Calculated properties

Calculations on CaLa2Zn2 (space group Cmcm, no. 63) with DFT (r2SCAN) yield a mean Bader charge (Ca) of 1.28 e, a mean Bader charge (La) of 0.62 e and a mean Bader charge (Zn) of -1.26 e.
Calculations on MnGeF6 (space group R-3, no. 148) with r2SCAN+U shifted to the HSE06 gap yield a refractive index at 589 nm (across c) of 1.46 and a refractive index at 589 nm (along c) of 1.47.
With r2SCAN + spin-orbit coupling, we obtain for BaV2O6 (space group P2_1/c, no. 14) a valence spin splitting of 0.00 meV, a valence spin splitting coefficient α of 0.00 eV Å, a conduction spin splitting of 0.00 meV and a conduction spin splitting coefficient α of 0.00 eV Å.
With hybrid DFT (HSE06), we obtain for In2GeS (space group I-42d, no. 122) a calculated band gap of 0.69 eV.
With DFT (r2SCAN), we obtain for LiZr2N3 (space group Immm) a nearest neighbours (Li–N) of 2.18 Å and a nearest neighbours (Zr–N) of 2.19 Å.
With r2SCAN+U, we obtain for MnTeO2 (space group R-3m) a volume of 14.5 Å³/atom.
With hybrid DFT (HSE06), we obtain for Pb2O(OH)I (space group C2/m, no. 12) a calculated band gap of 2.87 eV.
With DFT (r2SCAN), we obtain for SrCuUS4 (space group P21/m) a volume of 21.6 Å³/atom.
Calculations on Fe12CoGe3 (space group Pm-3m, no. 221) with DFT (r2SCAN) yield a mean Bader charge (Fe) of 0.10 e, a mean Bader charge (Co) of -0.04 e and a mean Bader charge (Ge) of -0.40 e.
Calculations on AgMgUS4 (space group Imma) with DFT (r2SCAN) yield a sizes of spin moments (with spin-orbit coupling, U) of 1.11 μB.
Calculations on Sr12Ag6In (space group Im-3, no. 204) with DFT (r2SCAN) yield a unscreened plasma energy of free electrons of 1.76 eV, a lowest plasmon of 4.60 eV, a width of clear window above plasmon of 0.00 eV, a plasmonic quality −ε1/ε2 at 633 nm of 0.50, a sunlight absorbed by an opaque piece of 38 % and a daylight through a 10 nm film of 42 %.
With DFT (r2SCAN), we obtain for cubic double perovskite Ba2HoTaO6 an electrons per atom (filled shells, Ba 5p) of 5.9, a band centre from the valence band top (filled shells, Ba 5p) of -10.76 eV, an electrons per atom (filled shells, Ho 5d) of 1.4, a band centre from the valence band top (filled shells, Ho 5d) of -2.44 eV, an electrons per atom (filled shells, Ta 5d) of 2.4 and a band centre from the valence band top (filled shells, Ta 5d) of -3.18 eV.